Simulation summary

WMoS4 (space group Cm, #8), -3.6% biaxial strain in the (100) plane / PBE+D3(BJ) / hole effective mass (harmonic mean over directions): 0.889 mₑ / E(ε) − E(0): 44.61 meV/atom / average of the two in-plane principal stresses (tension taken as positive): -11.97 GPa
Ba2TiO4 (space group I4/mmm), on the lattice of Sr2TiO4 / revPBE / theoretical minimum direct band gap: 2.101 eV
CdAs2 (space group I4_122, #98), +3% biaxial strain in the (001) plane, other dimensions held / PW91 / E(ε) − E(0): 10.36 meV/atom / average of the two in-plane principal stresses (tension taken as positive): 1.869 GPa
ThTi2O6 (space group C2/c), +1% uniaxial strain along [010], other dimensions held / HSE06 hybrid DFT / theoretical band gap Eg: 4.90 eV
GaAlNP (space group Pmm2, #25), -1% uniaxial strain along [100] / TPSS / theoretical band gap Eg: 0.00 eV
AuTe2I (space group Pmma, #51), +2.4% biaxial strain in the (001) plane, other dimensions held / PET-OMat-S (machine-learned potential) / E(ε) − E(0): 8.440 meV/atom / average of the two in-plane principal stresses (tension taken as positive): 1.642 GPa
Li6TaNbO16 (space group C2, #5) / SevenNet-l3i5 (machine-learned potential) / formation enthalpy: -1.35 eV atom⁻¹
PbRuO3 (space group Imma) / DFT (PBE) / electronic density of states near the Fermi level (within about 0.4 eV): 0.626 states/eV per atom / electron spin polarization in an energy window around EF: -19.87 % / maximum atom-resolved spin moment: 0.847 Bohr magnetons
L12 Pt3In / DFT-LDA / electronic density of states near the Fermi level (within about 0.2 eV): 0.743 states/eV per atom / ⟨vF⟩: 3.961 10⁵ m/s
NaBa2LaTi4O12 (space group P4/mmm, #123) / PBE0 / theoretical band gap Eg: 3.94 eV
Pb2SiC (space group Pmm2, #25), -1.2% uniaxial strain along [001] / rev-vdW-DF2 / maximum first-shell bond length around lead: 3.176 Å / strain averaged over the two transverse directions: 0.359 %
TaVSn2S6TeSe (space group P3m1, #156) / HSEsol / magnetization M: 0.13 μB/atom
Ti (space group Fm-3m) / DFT (PBE) / density: 4.585 g/cm³ / average nearest-neighbour interatomic distance: 2.905 Å / cell length a: 4.109 Å / ⟨dNN⟩ (Ti site, 12-fold coordination): 2.905 Å [experiment: Ti (P63/mmc): density = 4.5 g/cm³ (298 K); Ti (fcc, Fm-3m): a = 4.02 Å (film, nanostructure, nanocrystalline, initial growth stage, ion-beam sputtered)]
GeSc2Te4 (space group I-4m2, #119) / DFT (PBE) / formation enthalpy: -0.81 eV atom⁻¹
trigonal Te (space group P3_121, #152), +3% shear strain between [1-100] and [0001] / PET-OMAD-S+D3(BJ) (machine-learned potential) (remark: doubtful: it relaxed to a cell whose proportions differ from the given one's by over 8%) / lowest zone-center optical phonon frequency (negative if imaginary): 47.28 1/cm
AuInSi (space group I4mm) / DFT-LDA / electronic density of states near the Fermi level (within about 0.2 eV): 0.461 states/eV per atom / ⟨vF⟩: 9.445 10⁵ m/s